Simulation summary

SrPb2SnTe4 (space group P4/mmm) / mBEEF / V/N: 35.0 A^3/atom
TiSn₂Se₆ (space group C2/m) / rVV10 / V/N: 25.7 A^3/atom
In₄SbN₃ (space group Pm-3m) / PBEsol / minimum optical phonon frequency ω_min at the Γ point (imaginary modes negative): -164.3 cm^-1
Pb₅SrTe₆ (space group C2/m), (010) biaxial strain, ε = +3% / HSE06 / calculated smallest direct gap: 1.550 eV
ordered Ge₀.₃₇₅Si₀.₆₂₅ (space group R3m) / PET-MAD-S 1.6 (machine-learned potential) / E_f: 0.01 eV/atom
ZnPb₃STe₂Se (space group Pm), [001] axis strained uniaxially by -1.2% / HSE06 / longest S–neighbour distance in the first coordination sphere: 2.833 Å / average strain perpendicular to the loading direction: 0.344 %
Hf3Pt2SSe9 (space group P3m1), +0.5% uniaxial strain along [1-100] / r2SCAN+rVV10 (remark: without LO-TO splitting) / highest phonon wavenumber at q = 0 (without LO–TO splitting): 305 cm^-1
Sn₂CdPb₂S₅ (space group R-3m) / TASK / direction-averaged hole mass m_h (harmonic mean): 0.254 m0
RhAlTi₂ (space group P4/mmm) / HSE12 / V/N: 14.9 A^3/atom
SnAlSc₆C₂ (space group Fm-3m) / WC (remark: doubtful: it includes the strain energy of another functional's geometry) / excess enthalpy over a mechanical mixture of Pm-3m Sc₃AlC and Pm-3m Sc₃SnC: -17.02 meV/atom
BiIn₂SbSe₄Te₂ (space group Cm) / rVV10 / Voigt–Reuss–Hill shear modulus: 12.89 GPa / isotropic Young's modulus in the Voigt–Reuss–Hill (VRH) scheme: 34.38 GPa / maximum phonon frequency at Γ (simulation cell): 170.5 cm^-1 / excess enthalpy over a mechanical mixture of P3m1 InSbSe₂Te and P3m1 InBiSe₂Te: -0.069 meV/atom / Poisson's ratio from the Hill-averaged bulk and shear moduli: 0.334
Mg2ZnC3N6 (space group C2/m), at 4 GPa / r2SCAN / static k value: 9.7
TiTaSi (space group Cmcm) / r2SCAN / density of states N(E) averaged over approximately E_F ± 0.2 eV: 0.762 states/eV per atom / ħω_p (directional average): 3.242 eV / orientation-averaged ρλ product: 14.71 10⁻¹⁶ Ω m²
Ga₂S₃ (space group Imm2), +1% (001) biaxial strain, out-of-plane dimension fixed / GW (G₀W₀@r2SCAN) / calculated energy gap: 3.03 eV [experiment: unstrained Ga2S3 (Cc): band gap 3.2 eV]
FrAt (space group Pm-3m) / PBEsol / V/N: 51.0 A^3/atom
GaSiO3 (space group P-31m) / r2SCAN / minimum optical phonon frequency ω_min at the Γ point (imaginary modes negative): 190.2 cm^-1 / mean high-frequency relative permittivity: 3.303 / direction-averaged n(0): 1.817 / n_e − n_o: 0.068